Simulation summary

Compound, Symmetry, Functional, Computed band-gap energy [eV]
tetragonal SiS2, I-42d, DD-r²SCANH, 4.6